Formula; Symmetry; Case; Theory; Remark; Result; measured
CaScAuTe₃; P2₁/m; (0 1 0)-oriented surface, t_film = 10.3 Å; HISS; -; ionisation energy 5.0 eV; -
V3C; Pnma; (010) surface, 6.5 Å film; HISS; doubtful: it includes the strain energy of another functional's geometry; surface energy σ 2.7 J m⁻²; -
Na₃TeH; P6₃/mmc; Sb on the Te site (Sb_Te), sublattice concentration 1/6; mBJ; -; "calculated largest gap near E_F 3.027 eV; calculated occupied-unoccupied gap 0.000 eV"; -
SrO2; I4/mmm; -; HSE06; -; "unit-cell parameter a 3.538 Å; unit cell dimension c 6.700 Å; mass density 4.738 g/cm³; ⟨d_NN⟩ 1.846 Å; average distance d_avg from Sr to the 10 nearest atoms 2.609 Å"; a = 3.567, c = 6.616 Å (tetragonal CaC2 type), density = 4.71 g/cm³ (tetragonal, X-ray density)
Zr₃MoAl₂N₂; P3m1; Bi on the Zr site (Bi_Zr) (site 1 of 3), sublattice concentration 1/12; r2SCAN+SOC; -; N(E) within ~0.4 eV of E_F 0.399 states/eV per atom; -
CaY₂In₉; P4/mmm; Sn on the In site (Sn_In) (site 1 of 4), sublattice concentration 1/18; HSE06; -; N(E) within ~0.4 eV of E_F 0.411 states/eV per atom; -
Zr₂Hf₄SeS; Amm2; -; PBEsol; -; volume per atom 19 Å3/atom; -
A15 Cr₃Ir; -; Mo on the Ir site (Mo_Ir), sublattice concentration 1/8; r2SCAN; -; "unit-cell parameter a 4.617 Å; average distance from the impurity site to the 12 nearest atoms 2.589 Å; change in average atomic volume 0.414 %"; -
CrPtNi6; Fmmm; -; r2SCAN; -; "unit-cell parameter a 5.087 Å; b-axis lattice constant 7.082 Å; unit cell dimension c 10.31 Å; mass density 10.71 g/cm³; ⟨d_NN⟩ 2.460 Å; average distance d_avg from Cr to the 12 nearest atoms 2.576 Å"; -
Ta₅Fe; P4/mmm; (1 0 1)-oriented surface, t_film = 12.1 Å; PBEsol; -; work function Φ 3.8 eV; -
MnAu₄Al₂; I4/mmm; neutral Mn self-interstitial (Mnᵢ), 28-atom host supercell, chemical potentials taken from the elemental phases; HSE06; doubtful: it includes the strain energy of another functional's geometry; E_f -0.6 eV; -
Zn5S2SeTe2; R3m; (11-20) surface, 4.0 Å film; HSE06; -; calculated direct gap E_g,dir 3.625 eV; -
SrAg2Zn2; P4/nmm; -; HISS; -; calculated band gap E_g 0.0 eV; -
TaNiGe; Pnma; (0 1 0)-oriented surface, t_film = 3.7 Å; r2SCAN+rVV10; -; surface energy σ 2.3 J m⁻²; -
rock-salt MgSe; Fm-3m; Cr substituting for Mg, 1 in 16; HSE06; -; "net μ_spin per cell 4 μB; maximum local spin moment 3.753 μB"; -
YSc₅AlN₇; Cm; neutral missing Sc atom (V_Sc) (site 4 of 5), 42-atom host supercell, chemical potentials taken from the elemental phases; AM05; doubtful: it includes the strain energy of another functional's geometry; E_f 9.3 eV; -
Cu₄ZnHgSn₂Se₆Te₂; Cm; -; r2SCAN; -; volume per atom 25 Å3/atom; -
Mg₃La₃Pd₂In; P6̄2m; (101̄0)-oriented surface, t_film = 19.6 Å; MS-B86bl; -; work function Φ 2.6 eV; -
TiNb₂Mo₆; P1̄; (0 1 0)-oriented surface, t_film = 13.3 Å; HSE06; -; calculated band gap E_g 0.0 eV; -
Ti₅Ta; P6̄2m; -; PBEsol; -; volume per atom 17 Å3/atom; -
Cu₂CdSiS₂Se₂; C2; Zn on the Cd site (Zn_Cd), sublattice concentration 1/4; HSE06; doubtful: it includes the strain energy of another functional's geometry; ΔE_sub -0.1 eV; -
φ-AgIn2; I4/mcm; Lu substituting for In, 1 in 16; r2SCAN; -; "unit-cell parameter a 6.861 Å; unit cell dimension c 5.699 Å; average distance from the impurity site to the 15 nearest atoms 3.368 Å; change in average atomic volume -0.570 %"; -
IrPt2Al3; Fmmm; Ge substituting for Al (next to 4 Al, 2 Ir and 6 Pt), 1 in 12; HSE06; -; ΔE_sub 2.1 eV; -
GaAlPSb; Cm; -; PBEsol; -; volume per atom 24 Å3/atom; -
Ag₂HgSiOTe₂Se; Cm; -; SevenNet-0 (machine-learned potential); -; bulk modulus 26 GPa; -
Ta₃Te₄; P6₃/m; (0001)-oriented surface, t_film = 3.6 Å; HSE06; -; N(E) within ~0.2 eV of E_F 0.565 states/eV per atom; -
BaLaAu₂Zn₂; P3̄m1; Ga on the Zn site (Ga_Zn), sublattice concentration 1/8; HSE06; -; N(E) within ~0.4 eV of E_F 0.608 states/eV per atom; -
TiAl₂; I4/mmm; -; mBEEF; -; N(E) within ~0.4 eV of E_F 0.563 states/eV per atom; -
RbK₂NbO₄; I4̄2m; -; HISS; doubtful; m_h* (harmonic average over directions) 3.557 m0; -
Ag₂Cu₃; P4/nmm; -; PBEsol; without LO-TO splitting; highest phonon wavenumber at q = 0 (without LO–TO splitting) 246 cm-1; -
ScTiCo₄Ga₆; Amm2; -; HISS; doubtful: the average over energy may be far from the value at the Fermi level itself, and can even change the other way; N(E) within ~0.4 eV of E_F 0.318 states/eV per atom; -
Cs₃Cl₂Br; P3̄m1; (112̄0)-oriented surface, t_film = 12.4 Å; rMGGAC; -; ionisation energy 5.6 eV; -